{"formula": "YCo₉Si₂", "sg": "I4₁/amd, #141", "case": "substitutional manganese on the cobalt site (Mn_Co) (12-fold site), 1 out of 18", "xc": "DFT (PBEsol)", "substitution energy [eV]": -0.17}
{"formula": "PdNiPtSi₂", "sg": "Pmc2₁, #26", "xc": "WC", "remark": "doubtful: it includes the strain energy of another functional's geometry", "formation energy [eV/atom]": -0.54}
{"formula": "Ba₃ScTa₂O₉", "sg": "P3̄m1, #164", "xc": "DFT (PBEsol)", "density of states within about 0.4 eV of the Fermi level [states/eV per atom]": 0.188}
{"formula": "K₂Au₂ZrTe₄", "sg": "C222, #21", "xc": "revTPSS", "formation energy [eV/atom]": -0.72}
{"formula": "La₂Y₃ScTe₆", "sg": "P1̄, #2", "case": "neutral scandium-on-yttrium antisite defect (Sc_Y) (site 2 of 2), 36-site supercell", "xc": "r²SCAN+SOC", "density of states within about 0.4 eV of the Fermi level [states/eV per atom]": 0.705}
{"formula": "Zr₄TaNb₃N₈", "sg": "Amm2, #38", "case": "neutral oxygen at an interstitial site (Oᵢ), 32 atoms per supercell, pure elements as reference", "xc": "MACE-MPA-0 (machine-learned potential)", "formation energy [eV]": 0.56}
{"formula": "AgBi₃O₄Br₂", "sg": "Amm2, #38", "xc": "DFT (PBEsol)", "lattice constant a [Å]": 5.520, "lattice constant b [Å]": 5.536, "lattice constant c [Å]": 12.35, "density [g/cm³]": 8.440, "mean distance to the nearest neighbour [Å]": 2.452, "shortest distance between two atoms [Å]": 2.231}
{"formula": "BaCuAlSi₂", "sg": "I4̄m2, #119", "xc": "DFT (PBEsol)", "density of states within about 0.2 eV of the Fermi level [states/eV per atom]": 0.250}